1. NaAgGeF6 in Pnn2: HSE06 hybrid DFT formation energy per atom -2.40 eV per atom
2. Hg6SiAs2Te2F6 in P3m1: r2SCAN+rVV10 shear modulus of elasticity 7 GPa, Young modulus 18 GPa
3. Al3VO6 in C2/c: r2SCAN+U shear modulus of elasticity 101 GPa, Young modulus 260 GPa
4. SrMgB2O5 in Pbca: r2SCAN meta-GGA crystal density 3.64 g/cm^3, E_compound − E_competing phases 8 meV/atom, cohesive energy E_c 6.27 eV per atom; vs experiment: SrMgB2O5 (P21/c): density 3.499 g/cm³ (calculated from X-ray cell, X-ray diffraction)